Within PBEsol, Ni2AuGa (No. 123) is found to have a min. optical phonon freq. at Γ (imag. as negative) of 102.3 1/cm.

Within HSE06, Y2PdAg (Fm-3m) is found to have a min. optical phonon freq. at Γ (imag. as negative) of 53.01 1/cm.

Within PBEsol, Ti3Mn2Pd (No. 123) (constrained to the Hf3Mn2Pd lattice) is found to have a min. optical phonon freq. at Γ (imag. as negative) of 52.80 1/cm.

Within PBEsol, WPd3 (No. 139) is found to have a min. optical phonon freq. at Γ (imag. as negative) of 123.4 1/cm.

PtPbSbO6 (P312) was studied in PBEsol, where its min. optical phonon freq. at Γ (imag. as negative) equals 87.89 1/cm.

InAu2ZnAl (No. 156) was studied in PBEsol, where its min. optical phonon freq. at Γ (imag. as negative) equals 45.03 1/cm.

Within r2SCAN, SiN2 (Pa-3) (-2.4% biaxial strain in the (001) plane) is found to have a min. optical phonon freq. at Γ (imag. as negative) of 416.9 1/cm, a direction-averaged optical dielectric constant of 5.108 and a directionally averaged long-wavelength refractive index of 2.260.

enargite-type Cu3PS4 (-1.5% (010) biaxial strain) was studied in r2SCAN, where its min. optical phonon freq. at Γ (imag. as negative) equals 67.61 1/cm, its direction-averaged optical dielectric constant equals 8.684 and its directionally averaged long-wavelength refractive index equals 2.947.

Within HISS, Ta2Si (I4/mcm) (+2.4% uniaxial strain along [100], other dimensions held) is found to have a min. optical phonon freq. at Γ (imag. as negative) of 115.8 1/cm.

LaSc3O6 (No. 148) was studied in r2SCAN, where its min. optical phonon freq. at Γ (imag. as negative) equals 74.12 1/cm, its direction-averaged lattice contribution to the thermal conductivity at 300 K equals 4.481 W/(m·K), its κL (⊥ c, 300 K) equals 5.045 W/(m·K) and its isotopically pure lattice thermal conductivity κ_pure at 300 K, averaged over x, y and z equals 4.481 W/(m·K).

Within PET-OMAD-S (machine-learned potential), Mg2BeP2 (P3m1) is found to have a min. optical phonon freq. at Γ (imag. as negative) of 102.3 1/cm.

ordered Hg0.75Zn0.25Se (No. 160) (+2% (11-20) biaxial strain) was studied in PBEsol, where its min. optical phonon freq. at Γ (imag. as negative) equals 21.65 1/cm.

LuScV2O8 (No. 119) was studied in r2SCAN, where its min. optical phonon freq. at Γ (imag. as negative) equals 96.34 1/cm.

TiNb5 (No. 65) (under 7.5 GPa) was studied in SevenNet-l3i5 (machine-learned potential), where its min. optical phonon freq. at Γ (imag. as negative) equals 90.33 1/cm.

BSH (P21/m) was studied in HSE06+D3, where its min. optical phonon freq. at Γ (imag. as negative) equals 52.29 1/cm.

ZrFe4Au (No. 216) ((001)-plane biaxial strain: -1.5%, cell clamped out of plane) was studied in r2SCAN, where its min. optical phonon freq. at Γ (imag. as negative) equals 121.9 1/cm.

Within r2SCAN, LaYO3 (No. 187) is found to have a min. optical phonon freq. at Γ (imag. as negative) of 94.63 1/cm, a direction-averaged lattice contribution to the thermal conductivity at 300 K of 12.13 W/(m·K), a κL (⊥ c, 300 K) of 9.895 W/(m·K), a c-axis phonon thermal conductivity κph at T = 300 K of 16.60 W/(m·K) and an isotopically pure lattice thermal conductivity κ_pure at 300 K, averaged over x, y and z of 12.14 W/(m·K).

Mg2TeO5 (Cmcm) was studied in SevenNet-0 (machine-learned potential), where its min. optical phonon freq. at Γ (imag. as negative) equals 90.24 1/cm.

Within PET-OMat-S (machine-learned potential), Ba2Au2CoO2Se2 (I4/mmm) (on the lattice of Ba2Ag2CoO2Se2) is found to have a min. optical phonon freq. at Γ (imag. as negative) of -53.36 1/cm.

Within LDA, HgP2 (No. 194) is found to have a min. optical phonon freq. at Γ (imag. as negative) of 17.85 1/cm.

Sr2IrRhN2 (No. 47) was studied in PBEsol, where its min. optical phonon freq. at Γ (imag. as negative) equals 70.53 1/cm.

Within PBEsol, Zr2Fe (No. 63) is found to have a min. optical phonon freq. at Γ (imag. as negative) of 79.39 1/cm.

Within r2SCAN, SrCdS2O8 (P-3m1) is found to have a min. optical phonon freq. at Γ (imag. as negative) of -62.89 1/cm.

Within r2SCAN+D3(BJ), AlAsSiSe (No. 156) (uniaxial strain ∥ [11-20]: +2%, transverse dimensions constant) is found to have a min. optical phonon freq. at Γ (imag. as negative) of 69.53 1/cm.

Sr2Sn (No. 225) was studied in PET-MAD-S 1.6 (machine-learned potential), where its min. optical phonon freq. at Γ (imag. as negative) equals 104.6 1/cm.

SrPtCuZn (R3m) (+2.4% uniaxial strain along [1-100], other dimensions held) was studied in PBEsol, where its min. optical phonon freq. at Γ (imag. as negative) equals 64.36 1/cm.

HfSi (No. 63) was studied in MACE-MPA-0 (machine-learned potential), where its min. optical phonon freq. at Γ (imag. as negative) equals 102.7 1/cm.

In3GaN3Sb (No. 160) was studied in r2SCAN, where its min. optical phonon freq. at Γ (imag. as negative) equals 41.17 1/cm.

Ba2AgAu4Bi3 (No. 115) was studied in PBEsol, where its min. optical phonon freq. at Γ (imag. as negative) equals -33.99 1/cm.

CuAgIn2S4 (No. 82) was studied in PBEsol, where its min. optical phonon freq. at Γ (imag. as negative) equals 49.40 1/cm.

Within SevenNet-l3i5 (machine-learned potential), Ni2Ag3 (No. 166) is found to have a min. optical phonon freq. at Γ (imag. as negative) of 46.03 1/cm.

Within PBEsol, Ti2PtPd3 (No. 25) is found to have a min. optical phonon freq. at Γ (imag. as negative) of 68.40 1/cm, an electron-phonon coupling parameter of 0.415 and an electronic MFP λe (T = 300 K) of 5.277 nm.